First-principles data

Formula & Case & Theory & Remark & EB(Hf 4f7/2) − EB(substrate Hf 4f7/2) [eV] \\
\hline
bare monoclinic HfO2(-111) & surface Hf atom (bonded to 6 O, and to O of the adsorbate; 0.8 Å below the adsorbate-free surface's top heavy atom; one of 2 alike) beside reacted H2O2 (split into HO2 (on Hf) and H (on O)), coverage 0.76 per nm² & HSE06 ΔSCF on r2SCAN+rVV10 geometries & its lab check passed, but had no case like this; other products may be lower; less sure for a transition metal in a compound & -0.05 \\